First-principles data

1. NiTi<sub>5</sub>N<sub>3</sub> (P4/mmm): r²SCAN maximum atomic magnetic moment μ<sub>max</sub> 0.66 μB, volume magnetization μ<sub>0M</sub> 0.28 T, magnitude of the spin polarization at the Fermi level 11 %, ferromagnetic stabilization energy relative to the lowest competing magnetic order 11 meV per magnetic atom
2. LiBF<sub>4</sub> (I-4): TASK calculated energy difference ΔE<sub>g</sub> between the smallest direct and fundamental band gaps in TASK 0.00 eV
3. CoNiAlSi (P2<sub>1</sub>): r²SCAN shear modulus μ 113 GPa, Young modulus 285 GPa
4. K<sub>2</sub>RhTe<sub>2</sub> (Immm): r²SCAN crystallographic density D<sub>x</sub> 4.44 g/cc, formation energy with respect to competing phases 115 meV atom⁻¹, cohesive energy 3.12 eV atom⁻¹, density of states at the Fermi level 0.22 per eV per atom
5. KTlRuCl<sub>4</sub> (I4mm): HSE06 calculated band gap 1.42 eV
6. RbFeO<sub>2</sub> (R-3m): r²SCAN+U crystallographic density D<sub>x</sub> 5.31 g/cc
7. N<sub>3</sub>S<sub>4</sub>Cl (P2<sub>1</sub>/m): r²SCAN+D4 lattice energy 118.0 kJ/mol
8. NaV<sub>2</sub>O<sub>4</sub> (Pnma): r²SCANh enthalpy of formation -2.64 eV atom⁻¹
9. NaVN<sub>2</sub> (P4<sub>1</sub>2<sub>1</sub>2): PBE crystallographic density D<sub>x</sub> 3.00 g/cc, cohesive energy 4.99 eV atom⁻¹
10. CdNi<sub>2</sub>O<sub>4</sub> (Imma): r²SCAN+U V/N 11.0 Å³ per atom
11. La<sub>2</sub>AuTl (Amm2): r²SCAN V/N 30.4 Å³ per atom
12. LiMo<sub>2</sub>N<sub>3</sub> (P6<sub>3</sub>/mmc): r²SCAN enthalpy of formation -0.76 eV atom⁻¹
13. As4O2S3 (P21/m): r²SCAN+D4 enthalpy of formation -0.54 eV atom⁻¹
14. As (P-3m1): r²SCAN+rVV10 enthalpy of formation 0.22 eV atom⁻¹ [expt.: As (yellow): formation enthalpy = 14.6 kJ/mol, or 0.151 eV/atom (relative to grey arsenic)]
15. LiCoCl<sub>4</sub> (P2/c): r²SCAN+rVV10 crystallographic density D<sub>x</sub> 3.09 g/cc, formation energy with respect to competing phases 84 meV atom⁻¹, cohesive energy 3.23 eV atom⁻¹
16. LiCaN (Pnma): r²SCAN+rVV10 V/N 14.0 Å³ per atom
17. I<sub>3</sub>Br (Pmm2), spin-unpolarized: r²SCAN+rVV10 V/N 46.4 Å³ per atom
18. LaZn<sub>3</sub>N<sub>3</sub> (P6<sub>3</sub>/mmc): HSE06 enthalpy of formation -0.37 eV atom⁻¹
19. Fe<sub>3</sub>Ir<sub>4</sub>Al (Im-3m): r²SCAN crystallographic density D<sub>x</sub> 14.92 g/cc, formation energy with respect to competing phases -8 meV atom⁻¹, cohesive energy 6.18 eV atom⁻¹, density of states at the Fermi level 0.11 per eV per atom
20. Sr<sub>2</sub>CuFeO<sub>6</sub> (Fm-3m): r²SCAN+U crystallographic density D<sub>x</sub> 5.76 g/cc, density of states at the Fermi level 0.493 per eV per atom
21. EuNi2Ge2 (I4/mmm): r²SCAN magnetic moment per atom 0.00 μ_B/atom
22. Cs<sub>2</sub>HgTa<sub>2</sub>O<sub>7</sub> (Imm2): r²SCAN calculated band gap 1.50 eV
23. Cs<sub>2</sub>Ra<sub>2</sub>V<sub>3</sub>F<sub>12</sub> (R-3): r²SCAN+rVV10 V/N 16.5 Å³ per atom
24. Ba<sub>3</sub>Pb<sub>4</sub>Te<sub>7</sub> (R3): r²SCAN electronic dielectric permittivity ε<sub>el</sub> (r2SCAN meta-GGA) 10.58